We ran DFT-r2SCAN on monoclinic Ag₃Ge₂ (space group C2/m, no. 12) and found that its E_f is 0.14 eV/atom.

We ran r2SCANh on CuRh2O4 (space group I41/amd) and found that its E_f is -0.91 eV/atom.

When orthorhombic YNbO₃ (space group Pca2₁, no. 29) is calculated with DFT-r2SCAN, the E_f is -3.31 eV/atom.

When monoclinic Sr₃Nb₂As₄ (space group C2/m, no. 12) is calculated with DFT-r2SCAN, the E_f is -0.99 eV/atom.

When hexagonal Co₇Al (space group P6̄m2, no. 187) is calculated with DFT-r2SCAN, the E_f is -0.04 eV/atom.

When trigonal NiCo₃S₄ (space group P3̄m1, no. 164) is calculated with r2SCAN+rVV10, the E_f is -0.40 eV/atom.

We ran r2SCAN+rVV10 on orthorhombic LaCo₂As₃ (space group Pbcm, no. 57) and found that its E_f is -0.65 eV/atom.

When triclinic Cs₁₄(Te₃)(PO₄)₄ (space group P1, no. 1) is calculated with DFT-r2SCAN, the E_f is -2.13 eV/atom.

We ran r2SCAN+rVV10 on tetragonal SiSeF₈ (space group P4̄2₁m, no. 113) and found that its E_f is -2.60 eV/atom.

We ran r2SCAN+U on triclinic Cu₃HgO₄ (space group P1̄, no. 2) and found that its E_f is -0.67 eV/atom.

When Mg(CF4)3(PF6)2 (space group P1) is calculated with r2SCAN+rVV10, the E_f is -2.49 eV/atom.

We ran r2SCAN+U+rVV10 on trigonal NiRuCl₆ (space group P3̄1c, no. 163) and found that its E_f is -0.83 eV/atom.

We ran DFT-r2SCAN on trigonal CaFeCuAs₂ (space group P3m1, no. 156) and found that its E_f is -0.58 eV/atom.

We ran DFT-r2SCAN on tetragonal CaTmMn₂C₂ (space group P4̄m2, no. 115) and found that its E_f is -0.19 eV/atom.

We ran DFT-r2SCAN on tetragonal WIr₁₂In₃B₂ (space group P4̄m2, no. 115) and found that its E_f is -0.23 eV/atom.

When Mg2ZrAu (space group C2/m) is calculated with DFT-r2SCAN, the E_f is -0.34 eV/atom.

Experiment gives Mn3Si (Fm-3m) a formation enthalpy of -137 kJ/mol (298 K). When cubic Mn₃Si (space group Pm3̄n, no. 223) is calculated with DFT-r2SCAN, the E_f is -0.17 eV/atom.

We ran r2SCAN+U+rVV10 on triclinic NiSc₂SbO₆ (space group P1̄, no. 2) and found that its E_f is -2.67 eV/atom.

We ran DFT-r2SCAN on monoclinic ZrRuO₄ (space group P2/c, no. 13) and found that its E_f is -2.31 eV/atom.

When Au2UTe6 (space group C2/m) is calculated with r2SCAN+rVV10, the E_f is -0.33 eV/atom.

We ran DFT-HSE06 on hexagonal MgTiO₂ (space group P6₃/mmc, no. 194) and found that its E_f is -2.68 eV/atom.

When SrIr2O5 (space group P42/mnm) is calculated with r2SCAN+rVV10, the E_f is -1.46 eV/atom.

In the lab, Mg3Sb2 (trigonal, P-3m1) shows a formation enthalpy of -313 kJ/mol (298 K). We ran r2SCANh on cubic Mg₃Sb₂ (space group Ia3̄, no. 206) and found that its E_f is -0.55 eV/atom.

We ran DFT-r2SCAN on Fe4Pt (space group R-3m) and found that its E_f is -0.17 eV/atom.